DFT results

Task: estimate the r2SCAN result for Cd6TeS4Se (Cm).
Answer: formation energy referenced to the Cm phases of Cd6S5Se and Cd6Te5Se 18.88 meV atom⁻¹